Computed values

LAK run on BiO8SbSc2 (#65) finished: direction-averaged hole mass mh (harmonic mean) = 1.729 m0
HLE17 run on InSSbSe2 (#156), isolated sheet, N = 2 layers finished: direction-averaged hole mass mh (harmonic mean) = 0.591 m0
r2SCAN-L run on O10SeSn2Te (#5) (remark: doubtful) finished: direction-averaged hole mass mh (harmonic mean) = 2.967 m0
DFT-PBEsol run on AgFr3K2Sb2 (#166) finished: direction-averaged hole mass mh (harmonic mean) = 1.067 m0, G_VRH = 8.32 GPa, isotropic Young's modulus in the Voigt–Reuss–Hill (VRH) scheme = 21.20 GPa, C11 = 29.69 GPa, C12 = 10.68 GPa, C13 = 5.69 GPa
DFT-r2SCAN run on AsB5P2Sb2 (#160) finished: direction-averaged hole mass mh (harmonic mean) = 0.243 m0
DFT (LDA) run on LiZnCl3 (Cmc21), sheet, 2 layers finished: direction-averaged hole mass mh (harmonic mean) = 2.872 m0
DFT-r2SCAN run on Br3CaTl (#11), isolated sheet, number of layers: 1 finished: direction-averaged hole mass mh (harmonic mean) = 8.677 m0
DFT-r2SCAN run on NO3Sc3 (#11) finished: direction-averaged hole mass mh (harmonic mean) = 1.198 m0
HSE06+D3(BJ) run on At2Br (#5), isolated sheet, N = 4 layers (remark: doubtful) finished: direction-averaged hole mass mh (harmonic mean) = 1.179 m0
DFT (LDA) run on AlN4ScSnZn (#6) finished: direction-averaged hole mass mh (harmonic mean) = 0.488 m0
r2SCAN+D3(BJ)-ATM run on CuInS3Sr (#11) (remark: doubtful) finished: direction-averaged hole mass mh (harmonic mean) = 1.228 m0
DFT-r2SCAN run on NiVO4 (C2/c) (remark: doubtful) finished: direction-averaged hole mass mh (harmonic mean) = 2.482 m0
r2SCAN+rVV10 run on SbScSe2Te (#8), isolated sheet, N = 2 layers (remark: doubtful: the gap is so narrow that the bands may be inverted) finished: direction-averaged hole mass mh (harmonic mean) = 0.684 m0
r2SCAN+D3(BJ) run on Cu2HfSe3 (#11) (remark: doubtful) finished: direction-averaged hole mass mh (harmonic mean) = 0.780 m0
rSCAN run on Sb2OS2 (antimony oxysulfide) (#36) finished: direction-averaged hole mass mh (harmonic mean) = 0.449 m0
DFT-PBEsol run on Cd4S2Se3Zn (#5) finished: direction-averaged hole mass mh (harmonic mean) = 0.204 m0, Cd4ZnS5–Cd4ZnSe5 mixing energy (I-4 endmembers as reference) = 3.190 meV atom⁻¹